First-principles data

With revPBE, we obtain for antiperovskite Mn3AlN a N(E) within ~0.2 eV of E_F of 0.608 states/eV per atom, a spin polarization near the Fermi level of -25.42 % and a highest spin magnetic moment among all atomic sites of 0.916 μ_B.
Calculations on Rb2ClBr (P4/mmm) with HSE06@PBE yield a theoretical VBM–CBM gap of 5.19 eV.
With rev-vdW-DF2, we obtain for a sheet of Ge2SeTe a directionally averaged hole effective mass (harmonic mean) of 0.117 mₑ.
Calculations on ordered Hf0.25Ti0.75Si (Pm, No. 6) with DFT (PBEsol) yield a unit-cell parameter a of 5.036 Å, a unit-cell edge length b of 3.654 Å, a lattice constant c of 6.564 Å, a mass per unit volume of 5.973 g/cm³, an average nearest-neighbor distance of 2.492 Å and an interaxial angle β in the conventional cell of 90.55 °.
With DFT (PBE), we obtain for ordered Ta0.4Nb0.6C (Amm2, No. 38) an average volume per atom of 11.6 Å3/atom.
With DFT (PBEsol), we obtain for K2PbGeO4 (C2) an E_f of -1.60 eV per atom.
Calculations on CsTiTeSe (Pmm2) with optB88-vdW yield a N(E) within ~0.2 eV of E_F of 0.735 states/eV per atom, a mean magnitude of the group velocity on the Fermi surface of 1.267 10⁵ m/s, a spin polarization near the Fermi level of 95.20 % and a highest spin magnetic moment among all atomic sites of 0.922 μ_B.
With DFT (PBE), we obtain for Pr2NiCuAl2 (Pm, No. 6) an average volume per atom of 20.5 Å3/atom.
With r2SCAN meta-GGA, we obtain for Li3AgMn2F12 (P-3, No. 147) a highest spin magnetic moment among all atomic sites of 2.860 μ_B.
With DFT (PBE), we obtain for InGa2AlO6 (Cm, No. 8) (ε_[001] = +1%, uniaxial) a theoretical minimum direct energy gap of 2.082 eV.
Calculations on Nb6SiAs (Pm-3, No. 200) (in the V6SiAs lattice) with DFT (PBE) yield an average nearest-neighbor distance of 2.414 Å and an average of the 14 shortest interatomic distances from the Nb site of 2.741 Å.
With rev-vdW-DF2, we obtain for FeSnN2 (P3m1, No. 156) a mass per unit volume of 6.399 g/cm³, an average nearest-neighbor distance of 1.918 Å, a unit-cell parameter a of 3.126 Å, a lattice constant c of 6.211 Å and an average of the 4 shortest interatomic distances from the Fe site of 1.853 Å.
With DFT (PBEsol), we obtain for Mn2CoNi (P4/mmm, No. 123) an average volume per atom of 11.5 Å3/atom.
With SevenNet-l3i5 (machine-learned potential), we obtain for PNbS4 (I-4, No. 82) ((001) in-plane biaxial strain of +1%) an energy relative to the unstrained structure of 0.270 meV/atom and an average in-plane stress (σ_xx + σ_yy)/2 (tensile > 0) of 0.153 GPa.
With WC, we obtain for MgZnSeTe (Pmm2) (+1.5% biaxial strain in the (001) plane) (remark: without LO-TO splitting) a highest phonon wavenumber at q = 0 (without LO–TO splitting) of 274 1/cm.
With PET-OMat-S (machine-learned potential), we obtain for Fe3Co3Cd2C2 (P4mm, No. 99) a softest optical mode frequency at q = 0 (negative if unstable) of 107.0 1/cm.
With rev-vdW-DF2, we obtain for Ni2Sb2S3Se3 (R3, No. 146) an average volume per atom of 21.9 Å3/atom.
With GW (G₀W₀@LDA), we obtain for SrZrO3 (P4mm, No. 99) (in the SrTiO3 lattice) a theoretical minimum direct energy gap of 5.541 eV.
With DFT (PBEsol), we obtain for Fe5Co4Ni (Cmmm) a longest center-to-vertex distance in the Fe coordination polyhedron of 2.436 Å.
Calculations on FeCo6Pt7 (P4/mmm) (-1% biaxial strain in the (001) plane) with DFT (PBE) yield a lattice strain perpendicular to the (001) planes of 1.083 %.
Calculations on HfTaSi2 (R-3m) with LAK yield an average volume per atom of 18.3 Å3/atom.
As measured, Pb0.5Sr0.5TiO3 (alloy) has a refractive index of 2.27 (film, at 532 nm). With DFT (PBEsol), we obtain for PbSrTi2O6 (P4mm) a softest optical mode frequency at q = 0 (negative if unstable) of -68.76 1/cm, a relative permittivity ε_r (electronic contribution, averaged over directions) of 6.995, a n_∞ (orientational average) of 2.645 and a birefringence (n_e − n_o) of -0.118.
With DFT-LDA, we obtain for PdNiSn2 (P2_1/m, No. 11) an E_f of -0.33 eV per atom.
With DFT (PBE), we obtain for HfNbC2 (P4/mmm, No. 123) ((100) in-plane biaxial strain of -0.8%) a N(E) within ~0.2 eV of E_F of 0.300 states/eV per atom, a mean magnitude of the group velocity on the Fermi surface of 7.065 10⁵ m/s, an energy relative to the unstrained structure of 2.978 meV/atom and an average in-plane stress (σ_xx + σ_yy)/2 (tensile > 0) of -4.867 GPa.